Simulation summary

Within GGA-PBEsol, LaPd5 (P6/mmm) (biaxial ε_∥ = -1.5%, (0001) plane) is found to have a calculated band gap E_g of 0.0 eV.
Within MACE-MPA-0 (machine-learned potential), PbZnO2 (P4/nmm) (remark: doubtful: it includes the strain energy of another functional's geometry) is found to have a formation enthalpy of -1.2 eV/atom.
Within rSCAN, WMoN2 (P3m1) (biaxial ε_∥ = +1%, (0001) plane) is found to have a calculated band gap E_g of 0.0 eV.
Within BLYP, wurtzite HgTe (biaxial ε_∥ = +2.4%, (11-20) plane) is found to have an energy difference ΔE with respect to the unstrained lattice of 7.005 meV atom⁻¹ and an avg. in-plane stress (+ = tension) of 1.151 GPa.
Within PW91+U, CdFeO2 (P4/mmm) (1.5 GPa) is found to have a net spin moment of 1.0 μ_B/atom.
ZnSnN2 (R3m) was studied in HSE06, where its calculated band gap E_g equals 0.0 eV.
Within GGA-PBE, A-La2O3 ([1-100] axis strained uniaxially by -1%) is found to have an energy difference ΔE with respect to the unstrained lattice of 0.379 meV atom⁻¹ and an axial stress under uniaxial loading (tensile positive) of -0.736 GPa.
Within PBE+D3, AlBAs2 (P-6m2) is found to have an average volume per atom of 22 Å3/atom.
Within GGA-PBEsol, BaFeHfO4 (I4mm) is found to have a calculated band gap E_g of 0.0 eV.
CdHgBr4 (P-4m2) was studied in PBE+D3, where its elastic constant C13 equals 12.58 GPa, its elastic constant C33 equals 15.89 GPa, its elastic constant C44 equals 2.48 GPa and its Hill-averaged Poisson ratio equals 0.388.
YSn3 (Fm-3m) (2 GPa) was studied in GGA-PBEsol, where its calculated band gap E_g equals 0.0 eV.
Within r²SCAN, HfSnZr2O6Te2 (Fmm2) (remark: doubtful) is found to have a density of states within about 0.4 eV of the Fermi energy of 0.108 states/eV per atom.
La3Rh2 (R-3) was studied in LAK, where its density of states within about 0.4 eV of the Fermi energy equals 0.766 states/eV per atom.
Within r²SCAN, Nb2CN (C2/m) is found to have a cell length a of 13.71 Å, a b-axis length of 3.150 Å, a cell length c of 6.315 Å, a mass density of 7.946 g/cm³, a mean nearest-neighbor separation of 2.183 Å and an angle β between the conventional lattice vectors a and c of 103.2 deg.
Within LDA, Ti7Cu3Al4 (P4mm) is found to have a net spin moment of 0.0 μ_B/atom.
PdCoGaAl (P4mm) (2 GPa) was studied in GGA-PBEsol, where its average volume per atom equals 13 Å3/atom.
Within GGA-PBE, Ge3Si (P3m1) is found to have an average volume per atom of 23 Å3/atom.
Within r²SCAN, ZnSiN2 (P3m1) (remark: doubtful: it includes the strain energy of another functional's geometry) is found to have a formation enthalpy of -0.6 eV/atom.
BaCaC2O6 (R-3m) was studied in GGA-PBEsol, where its elastic constant C13 equals 43.40 GPa, its elastic constant C33 equals 76.15 GPa, its elastic constant C44 equals 9.77 GPa, its Hill-averaged Poisson ratio equals 0.357, its longitudinal wave speed c_L in a polycrystal equals 5.108 km s⁻¹ and its transverse elastic wave velocity in the polycrystal equals 2.408 km s⁻¹.
Within SevenNet-0 (machine-learned potential), TiCoSi (P-62m) (+1% biaxial strain in the (0001) plane) is found to have an average volume per atom of 13 Å3/atom.
Within PET-MAD-S 1.6 (machine-learned potential), Hf3Zr4N7 (Immm) (remark: without LO-TO splitting) is found to have a highest optical phonon frequency at Γ of 504 cm⁻¹.
Within LDA, Ta2O4Se (C2/m) (6 GPa) is found to have an average volume per atom of 19 Å3/atom.
Within GGA-PBE, Cd2MgZnTe4 (Aem2) is found to have a directionally averaged hole effective mass (harmonic mean) of 0.224 m₀ and a relative energy vs. I-4 ordering of 2.560 meV atom⁻¹.
CsMn2P2 (I4/mmm) (FM state) was studied in GGA-PBEsol, where its formation enthalpy equals -0.5 eV/atom.